Computed values

HSE12 gives tetragonal ScPt6Al [No. 123] a DOS near EF (about ±0.4 eV) of 0.430 states/eV per atom.

DFT-HSE06 gives Ge incorporated on the Ir sublattice in trigonal IrSn [No. 164] (1 of 18 replaced) a DOS near EF (about ±0.4 eV) of 0.325 states/eV per atom.

PET-OMat-S (machine-learned potential) predicts that tetragonal Zr3Se [No. 82] has a formation energy from the elements of -0.68 eV per atom.

r2SCAN+rVV10 predicts that the (001) surface of ScNi8P2 [C2/m] (13.4 Å film) has a DOS near EF (about ±0.2 eV) of 0.652 states/eV per atom.

MACE-MPA-0 (machine-learned potential) gives rhombohedral TaRuCuPt3 [No. 160] a formation energy from the elements of -0.12 eV per atom.

N12 gives In6N3PAs2 [P31m] (remark: doubtful: it includes the strain energy of another functional's geometry) a formation energy from the elements of 0.23 eV per atom.

DFT-r2SCAN predicts that a (101) slab of tetragonal Hf3FeRh2 [No. 123] (11.9 Å slab) (remark: doubtful) has a vacuum work function of 3.71 eV.

DFT-PBEsol gives Ca3Pd2Au7 [C2/m] (remark: doubtful: it relaxed to a cell whose proportions differ from the given one's by over 8%) a c33 of 173.1 GPa, a c44 of 31.19 GPa, a Poisson's ratio from the Hill-averaged bulk and shear moduli of 0.344, a polycrystalline longitudinal sound velocity of 3.704 km s⁻¹, a transverse wave speed cT in a polycrystalline solid of 1.805 km s⁻¹ and an elastic-constant Debye temperature TD of 223.3 K.

DFT-r2SCAN predicts that a (010) slab of orthorhombic YHfNi2Al4 [No. 38] (6.1 Å slab) has a vacuum work function of 4.18 eV.

DFT-HSE06 gives Au incorporated on the Ag sublattice in orthorhombic AgTaS3 [No. 63] (1 of 6 replaced) (remark: doubtful: it includes the strain energy of another functional's geometry) a substitutional energy of 0.32 eV.

DFT-PBEsol predicts that monoclinic Mg7CdGe4O16 [No. 10] (long dopant–dopant distance) has a pair interaction energy (negative = attractive) of 0.052 eV.

DFT-PBEsol gives rhombohedral Cd4ZnSeTe4 [No. 160] (remark: without LO-TO splitting) a maximum zone-center phonon frequency (no LO-TO splitting) of 191 cm^-1.

SCAN+rVV10 predicts that a neutral P vacancy (next to 3 Ag, 1 Cd and 3 La) in trigonal LaAgCdP2 [No. 156] (45-atom host supercell) (remark: doubtful) has a cell spin magnetic moment of 0.250 μ_B and a highest spin magnetic moment among all atomic sites of 0.026 μ_B.

DFT-r2SCAN gives a neutral Sn vacancy in rhombohedral Sn3PtS7Te [No. 160] (supercell size: 24 atoms, reference: pure elements) an E_form of 2.16 eV.

PBEsol+DMFT gives Ge incorporated on the Al sublattice in cubic MoAl [No. 227] (1 of 16 replaced) a maximum dynamically screened moment of a d shell in the paramagnetic state of 0.067 μ_B and a largest instantaneous d-shell magnetic moment of 1.729 μ_B.

DFT-HSE06 predicts that Zn substituting for Cu in BaMgCu2Si2 [P-3m1] (5.56% Zn) has a DOS near EF (about ±0.4 eV) of 0.385 states/eV per atom.

r2SCAN+SOC predicts that monoclinic Sr9Al8SnSi18 [No. 12] (pair in the close arrangement) has a DOS near EF (about ±0.4 eV) of 0.187 states/eV per atom.

DFT-r2SCAN predicts that a neutral Cl vacancy (site 1 of 2) in LiAgPb2Cl6 [R3] (40-atom cell) has a cell spin magnetic moment of 1 μ_B and a highest spin magnetic moment among all atomic sites of 0.190 μ_B.

DFT-r2SCAN predicts that tetragonal CaMg2CdTe2Se2 [No. 139] has a V/N of 25.6 Å³/atom.

DFT-HSE06 gives the (010) surface of Rb2PdO2 [Immm] (6.1 Å film) a mean NN distance of 2.267 Å, a film thickness measured between the outermost atomic centers of 4.176 Å and a shortest interatomic distance of 2.043 Å.

PET-OMAD-S (machine-learned potential) gives a neutral La interstitial in La3TlC [Pm-3m] (35-atom cell, from the pure elements) an E_form of 0.74 eV.

DFT-HSE06 predicts that monoclinic Sc4SbTe4 [No. 12] has a V/N of 27.7 Å³/atom.

DFT-HSE06 gives a (11-20) slab of rhombohedral RhCoPt2 [No. 166] (5.4 Å slab) (remark: doubtful: it includes the strain energy of another functional's geometry) a surface energy of 1.98 J/m².

DFT-PBEsol predicts that HfTa5C6 [P4/mmm] has a DOS near EF (about ±0.4 eV) of 0.294 states/eV per atom.